Task: estimate the r2SCAN+rVV10 result for Cu$_2$SnTe$_3$ (space group Cc, #9).
Answer: normalized first moment of the occupied Te 5s projected density of states about E$_F$ -12.04 eV, per-atom electron population of the occupied Te(5p) states 4.5 and normalized first moment of the occupied Te 5p projected density of states about E$_F$ -3.60 eV

Q: What does r²SCAN give for La2ScSnC (space group P4/mmm)?
A: The normalized first moment of the occupied Sn 5s projected density of states about E$_F$ is -7.23 eV, the per-atom electron population of the occupied Sn(5p) states is 3.0, the normalized first moment of the occupied Sn 5p projected density of states about E$_F$ is -1.93 eV, the per-atom electron population of the occupied C(2p) states is 3.3 and the normalized first moment of the occupied C 2p projected density of states about E$_F$ is -2.16 eV.

Task: estimate the r2SCAN+rVV10 result for Y$_8$BTe$_4$S$_3$ (space group R$\bar{3}$m, #166).
Answer: normalized first moment of the occupied Te 5p projected density of states about E$_F$ -3.92 eV, per-atom electron population of the occupied S(3p) states 4.6 and normalized first moment of the occupied S 3p projected density of states about E$_F$ -5.39 eV

Task: estimate the r²SCAN result for La3MnC3 (space group Cmcm).
Answer: normalized first moment of the occupied C 2p projected density of states about E$_F$ -2.54 eV

Q: What does r2SCAN+rVV10 give for Y$_7$BiSe$_5$ (space group Cmcm, #63)?
A: The normalized first moment of the occupied Se 4p projected density of states about E$_F$ is -5.11 eV.

Task: estimate the r2SCAN+rVV10 result for Cs$_2$NaYbI$_6$ (space group Fm$\bar{3}$m, #225).
Answer: normalized first moment of the occupied I 5p projected density of states about E$_F$ -1.22 eV

Task: estimate the r2SCAN+rVV10 result for BaSn6Te8 (space group P-3).
Answer: normalized first moment of the occupied Te 5s projected density of states about E$_F$ -11.17 eV, per-atom electron population of the occupied Te(5p) states 4.4 and normalized first moment of the occupied Te 5p projected density of states about E$_F$ -2.53 eV

Q: What does r2SCAN+rVV10 give for YAu2Te3 (space group C2/m)?
A: The normalized first moment of the occupied Te 5p projected density of states about E$_F$ is -2.50 eV.

Q: What does r2SCAN+rVV10 give for Y4SbTe3 (space group Cmmm)?
A: The normalized first moment of the occupied Te 5s projected density of states about E$_F$ is -12.93 eV, the per-atom electron population of the occupied Te(5p) states is 4.5 and the normalized first moment of the occupied Te 5p projected density of states about E$_F$ is -4.62 eV.

Q: What does r2SCAN+rVV10 give for La6Se5S (space group C2/m)?
A: The normalized first moment of the occupied S 3p projected density of states about E$_F$ is -4.76 eV.

Task: estimate the r2SCAN+rVV10 result for CaLa$_2$Bi$_3$ (space group Immm, #71).
Answer: normalized first moment of the occupied Bi 6p projected density of states about E$_F$ -1.15 eV

Task: estimate the r2SCAN+rVV10 result for Ba$_2$LaIn$_2$Sb$_4$ (space group C2/m, #12).
Answer: normalized first moment of the occupied In 5s projected density of states about E$_F$ -6.19 eV, per-atom electron population of the occupied In(5p) states 1.9, per-atom electron population of the occupied Sb(5s) states 1.6, normalized first moment of the occupied Sb 5s projected density of states about E$_F$ -9.53 eV, per-atom electron population of the occupied Sb(5p) states 4.0 and normalized first moment of the occupied Sb 5p projected density of states about E$_F$ -2.76 eV

Q: What does r2SCAN+rVV10 give for Sn6Sb2AsTe3 (space group C2/m)?
A: The normalized first moment of the occupied Sb 5p projected density of states about E$_F$ is -2.97 eV, the per-atom electron population of the occupied As(4s) states is 1.7, the normalized first moment of the occupied As 4s projected density of states about E$_F$ is -10.80 eV, the per-atom electron population of the occupied As(4p) states is 3.6, the normalized first moment of the occupied As 4p projected density of states about E$_F$ is -3.13 eV and the per-atom electron population of the occupied Te(5s) states is 1.8.

Task: estimate the r2SCAN+rVV10 result for Y$_4$PTe$_3$ (space group Cmmm, #65).
Answer: normalized first moment of the occupied Te 5p projected density of states about E$_F$ -4.27 eV

Q: What does r2SCAN+rVV10 give for LaAcTh$_2$Sb$_4$ (space group P2/m, #10)?
A: The normalized first moment of the occupied Sb 5p projected density of states about E$_F$ is -2.67 eV.

Task: estimate the r²SCAN result for Y$_4$Mo$_2$Al$_3$C$_3$ (space group C2/c, #15).
Answer: normalized first moment of the occupied C 2p projected density of states about E$_F$ -3.17 eV

Q: What does r2SCAN+rVV10 give for Ba$_2$GaTeSe$_5$ (space group Cmc2$_1$, #36)?
A: The normalized first moment of the occupied Te 5s projected density of states about E$_F$ is -11.99 eV, the per-atom electron population of the occupied Te(5p) states is 3.4, the per-atom electron population of the occupied Se(4p) states is 4.8 and the normalized first moment of the occupied Se 4p projected density of states about E$_F$ is -2.87 eV.

Task: estimate the r²SCAN result for La$_5$Si$_3$P (space group P6$_3$/mcm, #193).
Answer: normalized first moment of the occupied P 3p projected density of states about E$_F$ -2.33 eV

Task: estimate the r²SCAN result for BaCuUS4 (space group P21/m).
Answer: normalized first moment of the occupied U 5f projected density of states about E$_F$ -0.70 eV, per-atom electron population of the occupied S(3p) states 4.7 and normalized first moment of the occupied S 3p projected density of states about E$_F$ -3.03 eV

Q: What does r²SCAN give for Y$_4$C$_2$BiSb (space group P$\bar{6}$m2, #187)?
A: The normalized first moment of the occupied Bi 6p projected density of states about E$_F$ is -2.61 eV, the per-atom electron population of the occupied Sb(5s) states is 1.6, the normalized first moment of the occupied Sb 5s projected density of states about E$_F$ is -9.27 eV, the per-atom electron population of the occupied Sb(5p) states is 3.6 and the normalized first moment of the occupied Sb 5p projected density of states about E$_F$ is -2.55 eV.

Task: estimate the r2SCAN+rVV10 result for Sn3SeS2 (space group P-3m1).
Answer: normalized first moment of the occupied S 3p projected density of states about E$_F$ -4.02 eV

Task: estimate the r2SCAN+rVV10 result for Ba$_5$In$_4$Bi$_5$ (space group P4nc, #104).
Answer: normalized first moment of the occupied Bi 6s projected density of states about E$_F$ -10.19 eV, per-atom electron population of the occupied Bi(6p) states 4.2 and normalized first moment of the occupied Bi 6p projected density of states about E$_F$ -1.43 eV

Task: estimate the r2SCAN+U result for Pu2BrCl4 (space group R-3m).
Answer: normalized first moment of the occupied Cl 3p projected density of states about E$_F$ -5.25 eV

Q: What does r2SCAN+rVV10 give for Y$_2$BiS (space group R$\bar{3}$m, #166)?
A: The normalized first moment of the occupied S 3p projected density of states about E$_F$ is -5.32 eV.

Q: What does r2SCAN+rVV10 give for Y$_4$SnAsSe$_2$ (space group P2/m, #10)?
A: The normalized first moment of the occupied As 4s projected density of states about E$_F$ is -11.26 eV, the per-atom electron population of the occupied As(4p) states is 4.0, the normalized first moment of the occupied As 4p projected density of states about E$_F$ is -3.15 eV, the per-atom electron population of the occupied Se(4p) states is 4.7 and the normalized first moment of the occupied Se 4p projected density of states about E$_F$ is -4.77 eV.

Q: What does r2SCAN+rVV10 give for K2U2TiTe6 (space group C2/m)?
A: The normalized first moment of the occupied Ti 3d projected density of states about E$_F$ is -1.95 eV, the per-atom electron population of the occupied Te(5s) states is 1.7, the normalized first moment of the occupied Te 5s projected density of states about E$_F$ is -11.00 eV, the per-atom electron population of the occupied Te(5p) states is 4.6 and the normalized first moment of the occupied Te 5p projected density of states about E$_F$ is -2.62 eV.

Task: estimate the r²SCAN result for LuCo$_5$P$_3$ (space group Pnma, #62).
Answer: normalized first moment of the occupied P 3p projected density of states about E$_F$ -5.47 eV

Q: What does r2SCAN+rVV10 give for Sr$_2$Sn$_2$As$_2$P (space group C2/m, #12)?
A: The normalized first moment of the occupied As 4p projected density of states about E$_F$ is -2.71 eV, the per-atom electron population of the occupied P(3p) states is 4.4 and the normalized first moment of the occupied P 3p projected density of states about E$_F$ is -2.44 eV.

Q: What does r²SCAN give for LaPdCuAs$_2$ (space group I$\bar{4}$m2, #119)?
A: The normalized first moment of the occupied Cu 3d projected density of states about E$_F$ is -3.26 eV, the per-atom electron population of the occupied As(4s) states is 1.6, the normalized first moment of the occupied As 4s projected density of states about E$_F$ is -11.61 eV, the per-atom electron population of the occupied As(4p) states is 3.7 and the normalized first moment of the occupied As 4p projected density of states about E$_F$ is -3.93 eV.

Task: estimate the r2SCAN+rVV10 result for Y4PTeSe2 (space group P2/m).
Answer: normalized first moment of the occupied Te 5p projected density of states about E$_F$ -4.47 eV, per-atom electron population of the occupied Se(4p) states 4.6 and normalized first moment of the occupied Se 4p projected density of states about E$_F$ -4.90 eV

Q: What does r2SCAN+rVV10 give for Co$_2$PtNb$_4$Se$_{12}$ (space group C2/m, #12)?
A: The normalized first moment of the occupied Se 4p projected density of states about E$_F$ is -3.37 eV.

Task: estimate the r²SCAN result for ScHfSnC (space group P63mc).
Answer: normalized first moment of the occupied Sn 5p projected density of states about E$_F$ -2.84 eV, per-atom electron population of the occupied C(2p) states 3.4 and normalized first moment of the occupied C 2p projected density of states about E$_F$ -3.01 eV